DFT (r2SCAN) predicts that BPON₂ (Cc, No. 9) has a density of 3.12 g/cm³, an energy above competing phases of 9 meV/atom and a cohesive energy of 5.72 eV/atom.
DFT (r2SCAN) gives Pd₁₂P₂H₅ (Pmm2, No. 25) a volume of 11.7 Å³/atom.
r²SCAN's bands fitted to HSE06's (with spin-orbit coupling) gives Ba₃Al₂Sb₄ (C2/c, No. 15) (temperature: 900, bands: hse06, carriers: holes, doping: 19) a band gap of the bands used, in HSE06 with spin-orbit coupling of 1.12 eV.
DFT (r2SCAN) predicts that calcite-type AlBO₃ has a formation energy of -2.96 eV/atom.
DFT (r2SCAN) gives MgHg₃As₁₆ (P2₁, No. 4) a formation energy of -0.05 eV/atom.
hybrid DFT (HSE06) predicts that Hg₃Zn₃Se₂S₄ (P4̄m2, No. 115) has a calculated least direct gap of 1.27 eV.
r²SCAN+U predicts that BiFeO₄ (I4₁md, No. 109) has a density of 7.49 g/cm³ and an energy above competing phases of 43 meV/atom.
hybrid DFT (HSE06) gives TlAgZn₂As₂S₆ (I4̄2m, No. 121) a calculated band gap of 2.18 eV.